Calculated properties

| Formula | Symmetry | System | Theory | Remark | Result | experiment |
|---|---|---|---|---|---|---|
| Fe3Co4Cu | P4/mmm, No. 123 | - | DFT-r2SCAN | - | density of states within about 0.4 eV of the Fermi level 0.510 states/eV per atom; spin polarisation near the Fermi level -46.67 %; largest spin moment on one atom 2.949 μB | - |
| wurtzite mercury telluride | P63mc, No. 186 | - | Stillinger-Weber (force field) | - | bulk modulus 42 GPa | HgTe (zincblende, F-43m): bulk modulus = 42.3 GPa |
| BaMgPH | P3m1 | - | PET-OMat-S (machine-learned potential) | - | shear modulus (Hill average) 26.05 GPa; Young's modulus (Hill average) 63.87 GPa; elastic constant C11 96.84 GPa; elastic constant C12 43.16 GPa; elastic constant C13 21.17 GPa; elastic constant C33 36.81 GPa | - |
| Ru2Ni4Al2C | P4/mmm, No. 123 | - | DFT-PBEsol | - | volume 11.4 Å³/atom | - |
| γ-TiAl | P4/mmm | - | PET-OMat-S (machine-learned potential) | - | elastic constant C44 115.2 GPa; Poisson's ratio (Hill average) 0.263; longitudinal speed of sound in a polycrystal 7.103 km/s; transverse speed of sound in a polycrystal 4.030 km/s; elastic Debye temperature 526.9 K | TiAl (γ, P4/mmm): Poisson's ratio = 0.238 |
| 3R-tungsten diselenide | - | - | optB86b-vdW | - | calculated band gap 1.03 eV | WSe2 (2H): band gap = 1.2 eV (indirect, bulk) |
| MnCo2 | Fd-3m, No. 227 | - | DFT-r2SCAN | - | density 7.822 g/cm³; mean distance to the nearest neighbour 2.485 Å; lattice constant a 6.645 Å; mean distance from Mn to its 16 nearest neighbours 2.786 Å | - |
| IrPb2 | Fm-3m, No. 225 | - | rSCAN | - | reflectance at 589 nm 68.20 %; refractive index at 589 nm 2.915; extinction coefficient at 589 nm 4.619; refractive index at 193 nm 1.348; extinction coefficient at 193 nm 2.193 | - |
| Ta4VW | Pmmm, No. 47 | 1 + 1 superlattice | PBEsol+DMFT | - | largest lasting moment of a d shell in the paramagnet 0.551 μB; largest instantaneous moment of a d shell 1.931 μB; mass enhancement of the quasiparticles 1.164 | - |
| MoPt2 | Immm, No. 71 | - | DFT-r2SCAN | - | formation energy -0.39 eV/atom | - |
| TaNbRu2Co2Al2 | P-4m2, No. 115 | 1 + 1 superlattice | optB88-vdW | - | magnetic moment 0.23 μB/atom | - |
| TaTeSe3 | Ama2 | - | PET-MAD-S 1.6 (machine-learned potential) | - | formation energy -0.50 eV/atom | - |
| NbS2H | - | 2D sheet | r²SCAN+D3(BJ) | - | formation energy -0.98 eV/atom | - |
| Co2NiAl | Fm-3m | - | DFT (LDA) | - | density of states within about 0.4 eV of the Fermi level 1.177 states/eV per atom; spin polarisation near the Fermi level -57.83 %; largest spin moment on one atom 0.958 μB | - |
| ordered TaMo1.5W1.5 | Pmmn, No. 59 | 2 + 2 superlattice | PET-OMAD-S (machine-learned potential) | - | shear modulus (Hill average) 93.64 GPa; Young's modulus (Hill average) 250.3 GPa; Poisson's ratio (Hill average) 0.336; longitudinal speed of sound in a polycrystal 4.930 km/s; transverse speed of sound in a polycrystal 2.447 km/s; elastic Debye temperature 324.9 K | - |
| MnCdSe2 | P-6m2, No. 187 | 2 + 2 superlattice | DFT-r2SCAN | not the ground state | magnetic moment 1.25 μB/atom | - |